When Ge-doped rutile TiO2 (1 Ge replacing Ti in 8 formula units) (pseudomorphic (110) layer on RuO2, Cm symmetry) is calculated with r2SCAN+rVV10 (remark: not checked against measurements; for one orientation of the dopants), the CN_eff(Ge) is 6, the maximum Ge displacement from the ideal position is 0.01 angstrom and the maximum O displacement from the ideal position is 0.09 angstrom. When the gas-phase reaction Mo(CO)5 + HOSiH2OSiH2OH → MoH(OSiH2OSiH2OH)(CO)5 (second reactant: a molecular model of a pair of neighbouring silanols; surface modeled: silica) is calculated with ωB97X-D3(BJ) (remark: the product's new H bridges the metal and a ligand's carbon), the hydrogen–oxygen distance across the broken bond in the product is 2.59 angstrom, the H-O Mayer BO (cleaved bond, product) is 0.00, the Mo–H internuclear separation for the product's new bond is 1.79 angstrom, the Mayer's bond order for the new molybdenum-hydrogen bond in the reaction product is 0.50, the Mo–O internuclear separation for the product's new bond is 2.07 angstrom and the Mayer's bond order for the new molybdenum-oxygen bond in the reaction product is 0.61. We ran transition-state theory on rev-vdW-DF2//r2SCAN+rVV10 on RuO4 adsorbed on a full inhibitor layer of HCOOH (bound by HCOOH + OH* → CHO2* + H2O; 4.1 per nm²) on amorphous SiO2 with 4.1 OH per nm² (1.45 nm² cell) (remark: not checked against measurements; one patch of a glass that a learned potential made; the slab has a lower form; with estimated vibrations) and found that its Arrhenius activation energy for molecular desorption (250 °C) is 0.37 eV, its 150 °C rate constant for desorption as the intact molecule, as log10(k/s⁻¹) is 10.9, its 250 °C rate constant for desorption as the intact molecule, as log10(k/s⁻¹) is 11.8 and its 350 °C rate constant for desorption as the intact molecule, as log10(k/s⁻¹) is 12.4. When the reaction CHCHCHCO* → CCHCHCO* + H* on Rh(111) is calculated with optB88-vdW//rev-vdW-DF2 (remark: not checked against measurements), the reaction energy E_rxn, non-interacting separate adsorbates is -0.26 eV. When SiHCl3 adsorbed on a-Si2N2O surface with 1.7 NH2 nm⁻², 3.4 OH nm⁻² and 3.4 NH nm⁻² (surface cell area 1.18 nm², p = 10 Pa) is calculated with transition-state theory on HSE06-D3(BJ)//r2SCAN+rVV10 (remark: not checked against measurements; includes a surface proton's move; one patch of a glass that a learned potential made; the slab has a lower form), the log₁₀ of the equilibrium fractional surface coverage of the undissociated molecule at 250 °C, reactions excluded is -8.5. We ran RPBE ΔSCF on r2SCAN+rVV10 geometries on a surface Ru atom (bonded to H, 6 Al and 4 Ru, and to Si of the adsorbate; 0.1 Å above the adsorbate-free surface's top heavy atom; one of 2 alike) beside reacted trisilylamine (split into H4NSi3 (on Al and Ru) and 5 × H (on Ru)) on clean RuAl(110) (θ = 1.00 nm⁻²) (remark: its lab check passed, but had no case like this; other products may be lower) and found that its Ru 3d5/2 core-level shift with respect to the substrate line is 0.23 eV. We ran GGA-PBEsol on O atoms dispersed at random in the lattice interstices of orthorhombic dinickel silicide (Ni2Si) (space group Pnma) (N_defects/N_sites = 12.0/100) (remark: a cell changed shape, which a film might not allow; not fully relaxed) and found that its typical spacing from one oxygen atom to the closest other oxygen atom is 3.36 angstrom, its typical dNN(O→Si) is 1.75 angstrom, its typical dNN(O→Ni) is 2.01 angstrom, its typical spacing from one silicon atom to the closest other silicon atom is 3.11 angstrom, its typical dNN(Si→Ni) is 2.24 angstrom and its typical spacing from one nickel atom to the closest other nickel atom is 2.47 angstrom. We ran r2SCAN+rVV10 on EtOH adsorbed on bare monoclinic HfO2(-111) (undissociated, 0.76 molecules/nm²) and found that its shortest O(adsorbate)-Hf(surface) bond length is 2.21 angstrom, its shortest H-bond length, O-H···O, measured from the adsorbate's H to the acceptor O is 1.46 angstrom and its maximum change in O–H bond length upon adsorption is 0.096 angstrom.